Simulation summary

HSE06 hybrid DFT gives Nb_Hf-S_O in monoclinic HfO2 (charge -1, spin 1, on the O site with 3 Hf at a mean 2.08 Å, about C1 symmetry, nucleus: O with 3 Hf at 2.12 to 2.23 Å and 1 Nb at 2.17 Å, 2.17 Å from the atom with the most spin) a ¹⁷O isotropic hyperfine coupling constant of -0.57 MHz, an anisotropic ¹⁷O hyperfine coupling constant b (A∥ = a + 2b) of -2.30 MHz, a site spin magnetisation (Voronoi-cell integration) of 0.070 electrons and a local p-channel spin population (PAW-sphere projection) of 0.019 electrons. PBEsol on HSE06 geometries gives Ge_Al-Zr_Al in α-Al2O3 (charge +1, spin 1/2, about C3 symmetry, nucleus: O with 4 Al at 1.86 to 1.98 Å, 4.89 Å from the atom with the most spin, mean of 3 alike) (remark: this charge is never the stable one) a ¹⁷O isotropic hyperfine coupling constant of -4.15 MHz, an anisotropic ¹⁷O hyperfine coupling constant b (A∥ = a + 2b) of -1.07 MHz, a quadrupolar coupling constant χ of oxygen-17 of 2.71 MHz and a site spin magnetisation (Voronoi-cell integration) of 0.006 electrons.